ωB97M-V//r2SCAN+rVV10 predicts that the reaction Hf* + 4 F* → Hf vacancy + HfF4(g) at a top Hf atom (originally bonded to 5 F and 1 O) on amorphous HfO2 with 6.7 F per nm² (1.19 nm² cell) (remark: not checked against measurements; one patch of a glass that a learned potential made; the surface is metastable, as it has a lower form) has a desorption energy of the etch product of 4.49 eV.

RPBE//r2SCAN+rVV10 gives the reaction Zr(NH2)2* + 2 F* → Zr vacancy + ZrF2(NH2)2(g) at a top Zr atom (originally bonded to 6 F) on β-ZrF4 (100) facet (1.54 nm² cell) (remark: not checked against measurements; a state may be metastable) a desorption energy of the etch product of 1.18 eV.

HSE06-D3(BJ)//r2SCAN+rVV10 gives the reaction InBr3* → In vacancy + InBr3(g) at a top In atom (originally bonded to 3 O and 3 F) on fluorinated bixbyite In2O3(111), with 3.4 F per nm² (1.78 nm² cell) (remark: not checked against measurements; a state may be metastable) a desorption energy of the etch product of 5.57 eV.

ωB97M-V//r2SCAN+rVV10 gives the reaction Hf(CH3)2* + 2 F* → HfF2(CH3)2(g) at the added Hf atom (originally bonded to 6 F) on HfF4(100) with one added HfF4 unit (1.52 nm² cell) (remark: not checked against measurements) a desorption energy of the etch product of 2.05 eV.

r2SCAN+rVV10 gives the reaction Al(CF3COO)* + 2 F* → Al vacancy + AlF2(CF3COO)(g) at a top Al atom (originally bonded to 3 O and 3 F) on fluorinated α-phase Al2O3(0001) with 15.3 F per square nanometre (1.37 nm² cell) (remark: not checked against measurements) a desorption energy of the etch product of 3.78 eV.

HSE06-D3(BJ)//r2SCAN+rVV10 predicts that the reaction MgCl2(CO)* + 2 H* (on O) → Mg vacancy holding 2 H + MgCl2(CO)(g) at a top Mg atom (originally bonded to 5 O) on bare MgO(100) (1.41 nm² cell) (remark: not checked against measurements; a state may be metastable) has a desorption energy of the etch product of 3.20 eV.

RPBE//r2SCAN+rVV10 predicts that the reaction Zn(OH)2* → Zn vacancy + Zn(OH)2(g) at a top Zn atom (originally bonded to 4 F and 1 O) on fluorinated ZnO(10-10) in the wurtzite structure, 11.9×10¹⁴ F/cm² (1.34 nm² cell) (remark: not checked against measurements; the surface is metastable, as it has a lower form) has a desorption energy of the etch product of 1.72 eV.

rev-vdW-DF2//r2SCAN+rVV10 predicts that the reaction La(py)* + 3 Cl* → La vacancy + LaCl3(py)(g) (py = pyridine) at a top La atom (originally bonded to 8 Cl) on LaCl3(10-10) (1.96 nm² cell) (remark: not checked against measurements) has a desorption energy of the etch product of 4.38 eV.

ωB97M-V//r2SCAN+rVV10 gives the reaction Ni(CH3CN)2* + 2 Cl* → Ni vacancy + NiCl2(CH3CN)2(g) at a top Ni atom (originally bonded to 5 Cl) on NiCl2 (10-14) surface (1.44 nm² cell) (remark: not checked against measurements; another spin state is close in energy) a desorption energy of the etch product of 2.59 eV.

HSE06-D3(BJ)//r2SCAN+rVV10 predicts that the reaction Cu* + 2 Cl* → Cu vacancy + CuCl2(g) at a top Cu atom (originally bonded to 4 Cl) on CuCl2 (001) surface (1.67 nm² cell) (remark: not checked against measurements; a lower magnetic state may exist; its electronic state is in doubt) has a desorption energy of the etch product of 3.71 eV.

ωB97M-V//r2SCAN+rVV10 gives the reaction Sc(CO)2* + 3 F* → Sc vacancy + ScF3(CO)2(g) at a top Sc atom (originally bonded to 5 F) on (100) ScF3 at the fivefold site (1.62 nm² cell) (remark: not checked against measurements; a state may be metastable; the vacancy's form may be peculiar to r2SCAN+rVV10) a desorption energy of the etch product of 4.61 eV.

RPBE//r2SCAN+rVV10 gives the reaction Mo(acac)* → Mo(acac)(g) at the added Mo atom (originally bonded to 4 Mo) on adatom-bearing Mo(110) (1.75 nm² cell) (remark: not checked against measurements; a state may be metastable; another spin state is close in energy) a desorption energy of the etch product of 4.16 eV.

HSE06-D3(BJ)//r2SCAN+rVV10 gives the reaction YCl* + 2 F* → Y vacancy + YF2Cl(g) at a top Y atom (originally bonded to 8 F) on YF3 (010) surface (1.66 nm² cell) (remark: not checked against measurements) a desorption energy of the etch product of 5.91 eV.

RPBE//r2SCAN+rVV10 predicts that the reaction Mg(NH3)2* + 2 F* → Mg vacancy + MgF2(NH3)2(g) at a top Mg atom (originally bonded to 5 F) on MgF2(110) (1.58 nm² cell) (remark: not checked against measurements; a state may be metastable) has a desorption energy of the etch product of 3.26 eV.

RPBE//r2SCAN+rVV10 predicts that the reaction Zn(acac)2* → Zn vacancy + Zn(acac)2(g) at a top Zn atom (originally bonded to 5 F) on ZnF2(110) (1.65 nm² cell) (remark: not checked against measurements; a state may be metastable; crowded by its periodic images) has a desorption energy of the etch product of -1.00 eV.

r2SCAN+rVV10 gives the reaction Co(PEt3)2* + 2 Cl* → Co vacancy + CoCl2(PEt3)2(g) at a top Co atom (originally bonded to 5 Cl) on CoCl2 (10-14) surface (1.49 nm² cell) (remark: not checked against measurements; another spin state is close in energy; crowded by its periodic images) a desorption energy of the etch product of 1.93 eV.

RPBE//r2SCAN+rVV10 gives the reaction La(Me2amd)3* → La vacancy + La(Me2amd)3(g) (Me2amd = N,N'-dimethylacetamidinate) at a top La atom (originally bonded to 9 F) on LaF3 (0001) surface (1.33 nm² cell) (remark: not checked against measurements; a state may be metastable; crowded by its periodic images) a desorption energy of the etch product of -1.39 eV.

r2SCAN+rVV10 predicts that the reaction Ru(HCOO)3* → Ru(HCOO)3(g) at the added Ru atom (originally bonded to 3 Ru) on Ru(0001) with an adatom (1.57 nm² cell) (remark: not checked against measurements; a state may be metastable; its electronic state is in doubt) has a desorption energy of the etch product of 4.19 eV.

HSE06-D3(BJ)//r2SCAN+rVV10 predicts that the reaction Hf(OCH3)3* + F* → Hf vacancy + HfF(OCH3)3(g) at a top Hf atom (originally bonded to already come out onto the surface, 6.3 Å from its site, and has 6 F) on fluorinated monoclinic HfO2(-111) surface at a F coverage of 18.3 nm⁻² (in a rebuilt form of the surface, 1.31 nm² cell) (remark: not checked against measurements; includes a rearrangement of the surface; the surface has many rebuilt forms, and lower ones may exist; the surface is metastable, as it has a lower form) has a desorption energy of the etch product of 3.45 eV.

RPBE//r2SCAN+rVV10 gives the reaction AlI* + 2 F* → Al vacancy + AlF2I(g) at a top Al atom (originally bonded to 5 F) on amorphous AlF3 (1.39 nm² cell) (remark: not checked against measurements; one site of one small amorphous model) a desorption energy of the etch product of 2.20 eV.

HSE06-D3(BJ)//r2SCAN+rVV10 predicts that the reaction Hf(CH3)4* → Hf vacancy + Hf(CH3)4(g) at a top Hf atom (originally bonded to 6 F) on amorphous HfF4 (1.39 nm² cell) (remark: not checked against measurements; one site of one small amorphous model) has a desorption energy of the etch product of 1.82 eV.

r2SCAN+rVV10 predicts that the reaction Cu(CH3COO)* → Cu vacancy + Cu(CH3COO)(g) at a top Cu atom (originally bonded to 3 Cl) on CuCl (110) surface (1.60 nm² cell) (remark: not checked against measurements; the whole slab distorted, so it may not be the real surface) has a desorption energy of the etch product of 3.51 eV.

rev-vdW-DF2//r2SCAN+rVV10 gives the reaction Ga* + 3 F* → Ga vacancy + GaF3(g) at a top Ga atom (originally bonded to 3 F and 2 O) on F-terminated β-Ga2O3(010) (11.6 F/nm²) (1.37 nm² cell) (remark: not checked against measurements; the surface is metastable, as it has a lower form) a desorption energy of the etch product of 3.98 eV.

ωB97M-V//r2SCAN+rVV10 predicts that the reaction Y(CH3)* + 2 F* → Y vacancy + YF2(CH3)(g) at a top Y atom (originally bonded to 3 O and 3 F) on fluorinated bixbyite Y2O3(111) with 3.1 F/nm² (1.94 nm² cell) (remark: not checked against measurements) has a desorption energy of the etch product of 8.73 eV.